1. CdZnSnO4 (space group Pmma): PBE (remark: doubtful) orientationally averaged effective hole mass (harmonic average) 3.159 m₀